At the optB88-vdW level, rhombohedral ZnBiAsSe (space group R3m) (lattice fixed to that of ZnInAsSe) (remark: without LO-TO splitting) shows a highest phonon wavenumber at q = 0 (without LO–TO splitting) of 229 cm-1.
At the WC level, cubic RhIn2 (space group Fm-3m) (remark: without LO-TO splitting) shows a highest phonon wavenumber at q = 0 (without LO–TO splitting) of 167 cm-1.
According to r2SCAN, hexagonal SrAg5 (space group P6/mmm) (remark: without LO-TO splitting) has a highest phonon wavenumber at q = 0 (without LO–TO splitting) of 183 cm-1.
According to PBEsol, Zr3Au2In (space group P4/mmm) (remark: without LO-TO splitting) has a highest phonon wavenumber at q = 0 (without LO–TO splitting) of 188 cm-1.
According to r²SCAN+D3(BJ), triclinic Ta2AgF12 (space group P-1) (remark: without LO-TO splitting) has a highest phonon wavenumber at q = 0 (without LO–TO splitting) of 730 cm-1.
According to PBEsol, orthorhombic CsInBr3 (space group Imm2) (remark: without LO-TO splitting) has a highest phonon wavenumber at q = 0 (without LO–TO splitting) of 226 cm-1.
At the PBEsol level, hexagonal YRuGa (space group P-6m2) (remark: without LO-TO splitting) shows a highest phonon wavenumber at q = 0 (without LO–TO splitting) of 239 cm-1.
According to r2SCAN, Mg3BN3 (space group P4/mmm) (remark: without LO-TO splitting) has a highest phonon wavenumber at q = 0 (without LO–TO splitting) of 1777 cm-1.
According to r2SCAN, monoclinic Sc5InN6 (space group P2/m) (remark: without LO-TO splitting) has a highest phonon wavenumber at q = 0 (without LO–TO splitting) of 653 cm-1.
At the vdW-DF2 level, hcp aluminum (remark: without LO-TO splitting) shows a highest phonon wavenumber at q = 0 (without LO–TO splitting) of 271 cm-1.
According to PBEsol, Cs5AuCl4 (space group I4/mmm) (remark: without LO-TO splitting) has a highest phonon wavenumber at q = 0 (without LO–TO splitting) of 135 cm-1.
According to PET-OMAD-S (machine-learned potential), orthorhombic Cd2HgS2Se (space group Imm2) (remark: without LO-TO splitting) has a highest phonon wavenumber at q = 0 (without LO–TO splitting) of 277 cm-1.
At the HSE06 level, tetragonal dimanganese phosphide (Mn2P) (space group I4/mcm) ([001]–[110] shear strain: +2.4%) (remark: without LO-TO splitting) shows a highest phonon wavenumber at q = 0 (without LO–TO splitting) of 519 cm-1.
At the r2SCAN level, monoclinic SnSiGe2 (space group Pm) (ε = +2% along [010], all other strain components zero) (remark: without LO-TO splitting) shows a highest phonon wavenumber at q = 0 (without LO–TO splitting) of 377 cm-1.
At the PBEsol level, monoclinic Ba2Cu2STeSe (space group Cm) (+2% biaxial strain parallel to (001)) (remark: without LO-TO splitting) shows a highest phonon wavenumber at q = 0 (without LO–TO splitting) of 261 cm-1.
At the r2SCAN level, Cs2HfCl4Br2 (space group C2/m) (+1% biaxial strain in the (100) plane) (remark: without LO-TO splitting) shows a highest phonon wavenumber at q = 0 (without LO–TO splitting) of 306 cm-1.
At the B3LYP level, cubic Cs2NaAlF6 (space group Fm-3m) (remark: without LO-TO splitting) shows a highest phonon wavenumber at q = 0 (without LO–TO splitting) of 508 cm-1.
According to Stillinger-Weber (force field), rhombohedral Cd3Hg2Se5 (space group R3m) (-0.5% biaxial strain parallel to (10-10)) (remark: without LO-TO splitting) has a highest phonon wavenumber at q = 0 (without LO–TO splitting) of 256 cm-1.
At the HISS level, trigonal LiSrRhF6 (space group P312) (remark: without LO-TO splitting) shows a highest phonon wavenumber at q = 0 (without LO–TO splitting) of 576 cm-1.
According to HSE12s, cubic TiNiCuAl (space group F-43m) ((001) plane strained biaxially by +1%, remaining dimensions unchanged) (remark: without LO-TO splitting) has a highest phonon wavenumber at q = 0 (without LO–TO splitting) of 305 cm-1.
At the r2SCAN level, rhombohedral SrIrZn2 (space group R3m) ((0001) plane strained biaxially by -4.5%, remaining dimensions unchanged) (remark: without LO-TO splitting) shows a highest phonon wavenumber at q = 0 (without LO–TO splitting) of 285 cm-1.
According to r2SCAN, tetragonal Na2LiGaI4 (space group I4/mmm) (remark: without LO-TO splitting) has a highest phonon wavenumber at q = 0 (without LO–TO splitting) of 189 cm-1.
According to r2SCAN, tetragonal HfZrPb (space group P4/nmm) (lattice fixed to that of HfZrSn) (remark: without LO-TO splitting) has a highest phonon wavenumber at q = 0 (without LO–TO splitting) of 190 cm-1.
At the PBEsol level, monoclinic Na2Al2S3Se (space group C2) (remark: without LO-TO splitting) shows a highest phonon wavenumber at q = 0 (without LO–TO splitting) of 445 cm-1.